Simulation summary

| Formula | Case | Method | Remark | Magnetic moment within the MoO6S's atomic spheres (at 38.04 fs) [μB] | Magnetic moment within the MoO6S's atomic spheres (at 92.04 fs) [μB] | Magnetic moment within the MoO6S's atomic spheres (at 170.04 fs) [μB] |
|---|---|---|---|---|---|---|
| monolayer of MoS2, then modified (added O: 5.7 per nm²) | recoil ejection of MoO6S from the surface, MoO₆S launched as a whole with 2.389 eV along the outward normal, its Mo having 1 bond to surface O and lying 2.66 Å below the outermost atom, 1.40 nm² surface cell, T = 0 K, single trajectory | r²SCAN molecular dynamics | may be off, as the trajectory didn't conserve energy well | 0.00 | 0.00 | 0.00 |